First-principles data

## zinc aluminum telluride [No. 82]
r2SCAN+rVV10 results
mass-specific isochoric heat capacity at 298 K: 0.259 J/(g K)

## Be2CaP2 [No. 164]
r²SCAN results
mass-specific isochoric heat capacity at 298 K: 0.840 J/(g K)

## TiMnSr3O7 [No. 107]
r2SCAN+U results
mass-specific isochoric heat capacity at 298 K: 0.507 J/(g K)

## NASICON-type silver zirconium phosphate
r²SCAN results
mass-specific isochoric heat capacity at 298 K: 0.523 J/(g K)

## TiSrN2 [No. 129]
r²SCAN results
mass-specific isochoric heat capacity at 298 K: 0.471 J/(g K)

## RbSmO2 [R-3m]
r²SCAN results
mass-specific isochoric heat capacity at 298 K: 0.330 J/(g K)

## ScLaBa3S6 [No. 167]
r2SCAN+rVV10 results
mass-specific isochoric heat capacity at 298 K: 0.326 J/(g K)

## BiCuOSe [P4/nmm]
r²SCAN results
mass-specific isochoric heat capacity at 298 K: 0.252 J/(g K)

## GaCaLiF6 [No. 163]
r²SCAN results
mass-specific isochoric heat capacity at 298 K: 0.807 J/(g K)

## bismuth indate [No. 62]
r²SCAN results
mass-specific isochoric heat capacity at 298 K: 0.283 J/(g K)

## La2ZrSe5 [Pnma]
r2SCAN+rVV10 results
mass-specific isochoric heat capacity at 298 K: 0.251 J/(g K)

## SrHf4P6O24 [No. 148]
r²SCAN results
mass-specific isochoric heat capacity at 298 K: 0.418 J/(g K)

## RbLuBeF6 [P21/m]
r²SCAN results
mass-specific isochoric heat capacity at 298 K: 0.474 J/(g K)

## erbium oxyfluoride [No. 166]
r²SCAN results
mass-specific isochoric heat capacity at 298 K: 0.305 J/(g K)

## AuAsO2 [C2]
r2SCAN+rVV10 results
mass-specific isochoric heat capacity at 298 K: 0.258 J/(g K)

## ScFeSr2O5 [No. 36]
r2SCAN+U results
mass-specific isochoric heat capacity at 298 K: 0.514 J/(g K)